Simulation summary

At the r2SCAN+rVV10 level, InMe3 adsorbed on Si(100)-(2×1), with one Br on each dimer atom (not dissociated, surface concentration 0.85E14 cm-2) (remark: at best metastable, as a reacted form is lower in r2SCAN+rVV10) shows a shortest In-Br bond length between adsorbate and surface of 3.23 Å and a largest change in indium-carbon bond length on adsorption of 0.014 Å.